Formula & Symmetry & Case & experiment & Theory & Remark & Result \\
\hline
Ta in place of one Al atom 2.3 Å below the Al-terminated θ-CuAl2(001) surface & - & - & - & rev-vdW-DF2 & - & vertical position of Ta above the clean surface's outermost atoms -2.23 Å; off-site displacement of Ta 0.12 Å; r(Ta–nearest Cu) 2.66 Å; r(Ta–nearest Al) 2.74 Å; AIM atomic charge q_Ta 0.14 e; maximum displacement of the host atoms 0.31 Å \\
precursor complex for the gas-phase AlCl3 + SiCl2 → Al(SiCl3)Cl2 insertion & - & multiplicity: singlet & - & ωB97X-D3(BJ) & - & d(Al–Cl) for the bond broken by the reaction 2.23 Å; MBO(Al–Cl) for the bond broken during the reaction 0.74; Al–Si distance (bond formed in the reaction) 3.25 Å; MBO of the Al–Si bond that forms in the reaction 0.03; Si–Cl distance (bond formed in the reaction) 2.37 Å; MBO of the Si–Cl bond that forms in the reaction 0.63 \\
TaSi2 (tantalum disilicide) & P6422, hexagonal & (11-21) facet, outer planes as cut: TaSi2/Si/TaSi/Si at depths of 0.0/0.3/0.4/1.8 Å & TaSi2 (P6222): work function = 4.71 eV (298 K) & rev-vdW-DF2 & not checked against measurements & electron work function 4.50 eV \\
ZrO2 with the monoclinic P21/c crystal structure & - & at the equilibrium lattice parameters & - & LDA & - & mean static dielectric constant at fixed strain 19.5; lowest eigenvalue of the clamped static dielectric tensor 15.9; median principal value of the static relative permittivity tensor, constant strain 20.3; highest principal static relative permittivity at constant strain 22.3 \\
Cu (copper) & Fm-3m, cubic & Sn solute atom at the (111) surface, unreconstructed vicinal (557) surface, A-type steps, terrace width 12.4 Å, one Sn per 7.6 Å of step length, relative to Sn substituting for a surface Cu atom at the terrace center & - & RPBE on rescaled PBEsol geometries & not checked against measurements; sensitive to the k-mesh & site energy for substitution of a step-edge Cu atom -0.16 eV; site energy for substitution of a top-layer Cu atom at the foot of the step 0.29 eV; site energy as a step-attached adatom (extra Cu atom referenced to the bulk) 0.03 eV; site energy of the solute adsorbed on the terrace, with a bulk reservoir for the extra copper atom 0.63 eV \\
Br(ads) on Al3Sc(111), Al/Sc-terminated & - & - & - & r2SCAN+rVV10//rev-vdW-DF2 & the same calculation in rev-vdW-DF2 missed its lab check on binding energies & Gibbs adsorption energy within the harmonic approximation at 200 °C and 10 Pa -2.65 eV; Gibbs adsorption energy within the harmonic approximation at 300 °C and 10 Pa -2.45 eV; Gibbs adsorption energy within the harmonic approximation at 400 °C and 10 Pa -2.25 eV \\
gas-phase reaction Sn(tfac)2 → Sn(tfac) + tfac & - & tfac: trifluoroacetylacetonato & - & a collision-limit estimate on CCSD(T)//PBE0-D3(BJ) & not checked against measurements & log10 k∞ (s⁻¹), upper bound, 200 °C -19.5; log10 k∞ (s⁻¹), upper bound, 300 °C -12.3; log10 k∞ (s⁻¹), upper bound, 400 °C -7.3 \\
an isolated pair of neutral Si and Re atoms & - & lowest electronic state found, the interaction energy over the bare nuclei's repulsion & - & scalar-relativistic r2SCAN & not checked against measurements; lacks spin-orbit coupling, which matters here & Coulomb screening function at an internuclear distance of 1.5 Å 0.00100; Coulomb screening function at an internuclear distance of 1.6 Å 0.000492; Coulomb screening function at an internuclear distance of 1.8 Å -0.000148; Coulomb screening function at an internuclear distance of 2 Å -0.000449 \\
amorphous SiO2 with 4.1 OH per nm² & - & reaction O-H* + Ru(dmbd)(CO)3 → O-Ru(CO)3(dmbd·H)* (Ru(dmbd)(CO)3 = tricarbonyl(2,3-dimethylbutadiene)ruthenium) at a full inhibitor layer of acetic acid (bound by AcOH + OH* → C2H3O2* + H2O; 3.4 per nm²), less one molecule per cell,, 1.45 nm² cell, gas at 10 Pa & - & transition-state theory on optB88-vdW//r2SCAN+rVV10 & not checked against measurements; one patch of a glass that a learned potential made; the product can fall back, so it assumes a further step that takes 1 s; the slab has a lower form; with estimated vibrations & log10 of the net rate per site in s⁻¹ at 150 °C, for this reaction in the absence of competing ones -6.6; log10 of the net rate per site in s⁻¹ at 250 °C, for this reaction in the absence of competing ones -8.1; log10 of the net rate per site in s⁻¹ at 350 °C, for this reaction in the absence of competing ones -9.2 \\
bare W(110) vs. a-HfO2 (6.7 OH/nm²) & - & initial uptake of tetrakis(dimethylamido)hafnium after the inhibitor trimethoxy(phenyl)silane (100 Pa; a layer with a one-molecule gap in each cell wherever it stays), precursor partial pressure 10 Pa & - & transition-state theory on optB88-vdW//r2SCAN+rVV10 (no better than guessing on published processes) & r2SCAN+rVV10 missed its lab check on sticking probabilities; first steps on ideal surfaces, not a film's selectivity; one patch of a glass that a learned potential made; this approach missed its lab check on selectivity; uptake on HfO2 is rough; uptake on W(110) may be too high & decadic logarithm of the uptake rate ratio r(W(110))/r(HfO2) at 250 °C 6.1; decadic logarithm of the uptake rate ratio r(W(110))/r(HfO2) at 350 °C 6.6 \\
zinc-blende GaAs & F-43m & interstitial Li, in its lowest form at each charge & - & HSE06 & - & isotropic elastic dipole in charge state +1 with the Fermi level at the VBM (positive for lattice expansion) 4.1 eV \\
rhombohedral perovskite lanthanum aluminium oxide & - & magnesium substituting for aluminum, most favourable atomic arrangement for each defect charge & - & HSE06 & rough, as the host's stress is far from linear; the supercell may bias an open shell's anisotropy; not checked against measurements & CTL (+1/0) referenced to the valence band edge, cell volume changed hydrostatically by -1.5% 0.206 eV; CTL (+1/0) referenced to the valence band edge, cell volume changed hydrostatically by +1.5% 0.241 eV; CTL (+1/0) referenced to the valence band edge, +2% in-plane biaxial strain on (001) 0.252 eV; CTL (+1/0) from the valence band edge at -1% strain, [100] uniaxial loading, most favourable orientation 0.130 eV; CTL (+1/0) from the valence band edge at +1% strain, [100] uniaxial loading, most favourable orientation 0.193 eV \\
the gas-phase dissociation InMe(OEt)⁺ → InMe + OEt⁺ (rearranged) & - & - & - & ωB97M-V//ωB97X-D3(BJ) & not checked against measurements & 0 K dissociation energy 1.66 eV \\
amorphous multicomponent oxide with In, Ga and Zn cations in a mole ratio of 5:1:3 & - & O atom (bonded to 2 In, 1 Ga and 1 Zn; 3.76 Å from the defect) at interstitial H (charge -1; as H on metal; nearest metals In at 1.8 Å, Zn at 1.9 Å, In at 2.3 Å, Ga at 2.5 Å and Zn at 3.4 Å) & - & LAK on r2SCAN geometries & such values missed their lab check; a learned potential made the glass; usually not the lowest form at this charge & nuclear quadrupole coupling constant C_Q of ¹⁷O 1.53 MHz \\
the reaction Zn(C2H5)(hfac)* → Zn(hfac)* + C2H5* on Ru(0001) & - & hfac: hexafluoroacetylacetonate & - & RPBE//rev-vdW-DF2 & this method puts whole depositions too far uphill & reaction energy with each species adsorbed separately -0.08 eV \\
the gas-phase dissociation InHI2 → InI2 + H & - & - & - & CCSD(T)//ωB97X-D3(BJ) & not checked against measurements & ΔE_diss(0 K) 2.70 eV \\